Calculations on Cu$_3$(PO$_4$)$_2$·H$_2$O (C2/c, #15) with r2SCAN meta-GGA yield a pressure coefficient of the band gap dE_g/dP of 3.9 meV/GPa, a calculated dE_g/d ln V of -0.37 eV, a calculated hydrostatic deformation potential of the lowest direct gap (dE/d ln V) of -0.12 eV, a logarithmic volume derivative of the magnetic moment of -0.13 and a bulk modulus B of 95.2 GPa.

With r2SCAN+U+rVV10, we obtain for K$_3$Mn$_2$SnCl$_9$ (P$\bar{3}$m1, #164) an average QTAIM atomic volume of K of 24.1 Å^3, an average QTAIM atomic volume of Mn of 10.9 Å^3, an average QTAIM atomic volume of Sn of 20.7 Å^3 and an average QTAIM atomic volume of Cl of 32.8 Å^3.

With r2SCAN meta-GGA, we obtain for palladium(II) disulfate (PdS$_2$O$_7$) (P2$_1$/c, #14) a number of electrons in occupied 4d states per Pd atom of 8.3, a normalized first moment of the occupied Pd 4d projected density of states about the VBM of -1.71 eV, a number of electrons in occupied 3p states per S atom of 1.1, a normalized first moment of the occupied S 3p projected density of states about the VBM of -6.63 eV, a number of electrons in occupied 2p states per O atom of 4.7 and a normalized first moment of the occupied O 2p projected density of states about the VBM of -3.74 eV.

With r2SCAN meta-GGA, we obtain for PbBiVO5 (C2/m) a r²SCAN energy gap without spin-orbit interaction of 2.82 eV.

Calculations on Fe$_5$O(PO$_4$)$_3$ (P2$_1$/m, #11) with r2SCAN+U shifted to the HSE06 gap yield a calculated absorption threshold measured from the band-gap energy of 0.15 eV, a direct absorption onset at α = 10 μm⁻¹ of 4.17 eV, a linear absorption coefficient (direct transitions, 589 nm) of 1.5 per μm and a maximum theoretical PV efficiency for a 0.5-micrometer-thick absorber (direct absorption only) of 13.9 %.

Calculations on Ca$_3$Cd$_4$ZnO$_8$ (C2/m, #12) with r2SCAN shifted to the HSE06 gap yield a real part of the refractive index at 589 nm with the electric field 14° off the a axis of 2.13, a real part of the refractive index for E ∥ b at 589 nm of 2.13 and a refractive index at 21° from [001] at a wavelength of 589 nm of 2.14.

Calculations on wurtzite-derived cadmium germanium nitride with r2SCAN shifted to the HSE06 gap yield a calculated absorption threshold measured from the band-gap energy of 0.08 eV, a direct absorption onset at α = 10 μm⁻¹ of 3.40 eV, a linear absorption coefficient (direct transitions, 589 nm) of 0.00 per μm and a maximum theoretical PV efficiency for a 0.5-micrometer-thick absorber (direct absorption only) of 15.4 %.

With r2SCAN meta-GGA, we obtain for Fe$_2$IrGa (P4/mmm, #123) a logarithmic volume derivative of the magnetic moment of 0.39 and a bulk modulus B of 204 GPa.